AuCl₃ (space group P2₁/c), -1% isotropic strain within the (001) plane by rev-vdW-DF2 -> harmonic mean of the directional hole effective masses 1.726 m_e, strain-induced change in total energy 0.440 meV/atom, average in-plane normal stress (+ tensile, − compressive) -0.162 GPa